Calculated properties

compound; system; method; remark; result
a-InGaZnO4 (cooling rate 270 K/ps); "Zn atom (bonded to 4 O and 1 H; to 4 O without the defect; 1.79 Å from the defect) at interstitial H (charge -1; as H on metal; nearest metals Zn at 1.6 Å, Zn at 1.8 Å, In at 2.7 Å, Zn at 3.2 Å and Zn at 3.6 Å)"; r²SCAN; "such values missed their lab check; a learned potential made the glass; the structure isn't a minimum in HSE06; usually not the lowest form at this charge"; "quadrupole coupling C_Q of ⁶⁷Zn 17.3 MHz; field-gradient asymmetry η 0.64"
a-GaZnO (Ga:Zn = 1:1); "Zn atom (bonded to 4 O; 3.25 Å from the defect) at interstitial H (charge +1; as a hydroxyl; nearest metals Zn at 2.3 Å, Zn at 2.4 Å, Zn at 2.5 Å, Zn at 2.8 Å and Zn at 3.2 Å)"; HSE06 on r2SCAN geometries; "such values missed their lab check; a learned potential made the glass"; quadrupole coupling C_Q of ⁶⁷Zn -16.0 MHz
non-crystalline In–Ga–Zn oxide with [In]:[Ga]:[Zn] = 5:1:6; Zn atom (bonded to 4 O at 1.93 to 2.10 Å), defect-free, melt-quenched sample 4; r²SCAN; "such values missed their lab check; a learned potential made the glass"; "quadrupole coupling C_Q of ⁶⁷Zn 18.9 MHz; field-gradient asymmetry η 0.67"
a-InZnO (In:Zn = 1:3); "Zn atom (bonded to 4 O; 2.48 Å from the defect) at interstitial H (charge -1; as H on metal; nearest metals Zn at 1.7 Å, Zn at 1.8 Å, Zn at 2.5 Å, Zn at 2.6 Å and Zn at 3.0 Å)"; LAK on r2SCAN geometries; "such values missed their lab check; a learned potential made the glass; usually not the lowest form at this charge; includes a lasting rearrangement of the glass"; quadrupole coupling C_Q of ⁶⁷Zn 21.5 MHz
non-crystalline In–Ga–Zn oxide with [In]:[Ga]:[Zn] = 2:1:1; Zn atom (bonded to 5 O at 1.96 to 2.31 Å), defect-free, melt-quenched sample 7; r2SCAN with semicore states; "such values missed their lab check; a learned potential made the glass"; quadrupole coupling C_Q of ⁶⁷Zn -21.5 MHz
amorphous In-Ga-Zn oxide (In:Ga:Zn = 1:1:4); "Zn atom (bonded to 4 O; 3.53 Å from the defect) at an O vacancy holding one H (charge -1; as H on metal; the missing O was bonded to 4 Zn; nearest metals Zn at 1.9 Å, Zn at 2.1 Å, Zn at 2.1 Å, Zn at 2.8 Å and Zn at 3.0 Å)"; HSE06 on r2SCAN geometries; "such values missed their lab check; a learned potential made the glass; it may ionize in a larger cell; metals trap two of the electrons, and in HSE06 such forms are almost never as stable as charge +1"; quadrupole coupling C_Q of ⁶⁷Zn 27.1 MHz
non-crystalline In–Ga–Zn oxide with [In]:[Ga]:[Zn] = 1:1:2; "Zn atom (bonded to 4 O; 3.07 Å from the defect) at interstitial H (charge -1; as H on metal; nearest metals Zn at 1.7 Å, In at 2.0 Å, Zn at 2.5 Å, Ga at 3.1 Å and Zn at 3.1 Å)"; HSE06 on r2SCAN geometries; "such values missed their lab check; a learned potential made the glass; usually not the lowest form at this charge"; quadrupole coupling C_Q of ⁶⁷Zn 26.1 MHz
a-GaZnO (Ga:Zn = 1:2); "Zn atom (bonded to 4 O; 3.74 Å from the defect) at interstitial H (charge +1; as a hydroxyl; nearest metals Zn at 2.5 Å, Zn at 2.7 Å, Zn at 2.8 Å, Ga at 2.8 Å and Ga at 3.1 Å)"; LAK on r2SCAN geometries; "such values missed their lab check; a learned potential made the glass; includes a lasting rearrangement of the glass"; quadrupole coupling C_Q of ⁶⁷Zn 22.8 MHz